DFT results

With GGA-PBEsol, we obtain for β-HgS (F-43m) (+3.6% shear strain between [110] and [001]) a mean distance to the closest neighbouring atom of 2.547 Å, a shortest Hg–neighbor distance in the first coordination shell of 2.547 Å and a longest Hg–X distance (X = first-shell neighbor) of 2.554 Å.
Calculations on BaPd4Sn4Sr (P-1) with PET-OMAD-S (machine-learned potential) yield an E_form of -0.72 eV/atom.